Computed values

At the r2SCAN+rVV10 level, the R-3c AlF3 (11-20)/Fm-3m Au (110) interface (remark: this method missed its lab check) shows an ion-clamped dielectric constant of the film perpendicular to its plane of 1.98.
According to r²SCAN, crystalline ZrC/amorphous ZrO2, interfacial oxygen 7 nm⁻² (remark: a learned potential made the glass; this method failed its lab check) has an eWF of 3.837 eV.
According to r2SCAN+rVV10 with HSE06 band edges, a P63/mmc MoTe2 (0001)/P63/mmc Na3P (0001) heterostructure has a valence band discontinuity ΔEv (positive if higher in MoTe2) of -0.46 eV and a conduction band discontinuity ΔEc (positive if higher in MoTe2) of -0.40 eV.
At the r2SCAN+rVV10 with HSE06 band edges level, a P-4m2 CdZnTe2 (100) [zincblende (110)]/C2/m AlNbO4 (001) heterostructure shows a valence band discontinuity ΔEv (positive if higher in CdZnTe2) of 3.52 eV and a conduction band discontinuity ΔEc (positive if higher in CdZnTe2) of -0.07 eV.
At the HSE level, Pt_Ni at the NiAl(001)/GaAs(001) interface (1.56×10¹⁴ atoms/cm²) (remark: an idealized interface; the same calculation in r2SCAN failed its lab check on Si and Ge) shows an energy for Ni-site substitution in the second NiAl atomic layer with respect to the main interfacial site of 0.00 eV and a substitutional impurity energy on the nickel site in the bulk region of NiAl, referenced to the principal interface site of 0.17 eV.
According to r2SCAN+rVV10, the P-3m1 PtSe2 (0001)/P42/mnm RuO2 (110) interface has a work of separation W_sep of 0.47 J/m2, a minimum distance across the interface d_min of 1.81 Å and a contact potential difference V_CPD of -0.50 eV.
At the r2SCAN+rVV10 level, the I4/mcm CuAl2 (101)/P42/mcm AgTaF6 (001) interface shows a minimum distance across the interface d_min of 1.87 Å and a dipole potential step across the interface of 0.43 eV.
At the r2SCAN with HSE06's opening level, an a-SiO2/mostly crystalline HfO2 interface with a 75/25 Ce/Lu mixed-oxide layer (remark: a learned potential made the glass) shows a calculated slab Eg of 2.723 eV.
At the r2SCAN+rVV10 with HSE06 band edges level, monolayer PtTeS stacked on monolayer GaSe shows a conduction band discontinuity ΔEc (positive if higher in PtTeS) of -1.769 eV.
At the r²SCAN level, crystalline PtTa/amorphous HfSiO4, interfacial oxygen 2 nm⁻² (remark: a learned potential made the glass; this method failed its lab check) shows an eWF of 4.564 eV.
At the r2SCAN+rVV10 level, the Pnma Ni2Si (100)/C2/c YNbO4 (010) interface (remark: this method failed a lab check: work of separation) shows a work of separation W_sep of 1.30 J/m2.
According to r²SCAN, WIr on CdSe(10-10) has an interfacial energy of 1.41 J/m2.
At the r2SCAN with HSE06 band edges level, ScIr on α-Ga2O3 (0001) (remark: this method failed its lab check) shows a Schottky barrier to the conduction band of -0.04 eV and a Schottky barrier to the valence band of 4.67 eV.
At the r2SCAN+rVV10 level, the I4/mmm Sr2TiO4 (110)/P63/mmc AgCoO2 (10-10) interface shows a work of separation W_sep of 0.89 J/m2, a minimum distance across the interface d_min of 1.85 Å and a dipole potential step across the interface of -0.63 eV.
According to r²SCAN, NiSb2 on β-Ga2O3 (100) has an interfacial energy of 1.16 J/m2.
According to r2SCAN+rVV10 with HSE06 band edges, a P42/nmc HfO2 (100)/Pnma MoO3 (100) heterostructure has a valence band discontinuity ΔEv (positive if higher in HfO2) of 1.78 eV and a conduction band discontinuity ΔEc (positive if higher in HfO2) of 4.88 eV.
At the r2SCAN with HSE06 band edges level, crystalline MoTaN2/amorphous Al2O3 (remark: a learned potential made the glass; doubtful) shows a Schottky barrier to the valence band of 3.032 eV.
According to r2SCAN+rVV10, the P-3m1 Ag2F (10-10)/R-3m Sb2Te3 (0001) interface (remark: this method failed a lab check: work of separation) has a work of separation W_sep of 0.67 J/m2.
According to r2SCAN+rVV10, the Fm-3m LaS (100)/Pnma TiB (001) interface has a work of separation W_sep of 2.00 J/m2, a minimum distance across the interface d_min of 2.42 Å and a contact potential difference V_CPD of -1.80 eV.
According to r²SCAN, Pt3Ta/amorphous HfO2 (remark: a learned potential made the glass) has a vacuum work function of the separated metal slab of 4.734 eV and an unrelaxed W_sep of 2.141 J/m2.
According to r2SCAN+rVV10, the P3121 Te (10-10)/Pnma GeS (100) interface has a work of separation W_sep of 0.32 J/m2, a minimum distance across the interface d_min of 3.43 Å and a dipole potential step across the interface of -0.01 eV.
According to r²SCAN, BaSi on InGaP2(110) has an interfacial energy of -0.33 J/m2.
According to r2SCAN+rVV10, the P4/mmm MnPd (110)/P21/m ZrS3 (001) interface has a minimum distance across the interface d_min of 2.43 Å and a dipole potential step across the interface of -0.53 eV.
At the r2SCAN+rVV10 level, the Pnma YF3 (101)/P41212 TeO2 (110) interface shows a work of separation W_sep of 0.50 J/m2, a minimum distance across the interface d_min of 2.27 Å and a dipole potential step across the interface of 0.64 eV.